Computed values

compound; case; method; remark; net Rh growth per cycle (100 °C) [atoms/nm²]
thermal atomic layer deposition of rhodium on the Rh(111) surface from Rh(Me-amd)(CO)2 and NH3; doses: 10 Pa for 2 s then 100 Pa for 10 s, with 5 s purges, Me-amd: N,N'-dimethylacetamidinate; a mean-field microkinetic model on optB88-vdW//rev-vdW-DF2 (worse than guessing on published processes); "this model missed its lab check; the model has no sink for the precursor's carbon, so any that stays limits growth; no growth of Rh, with solid C favoured; that may be false, as this functional puts deposition too far uphill"; 0.00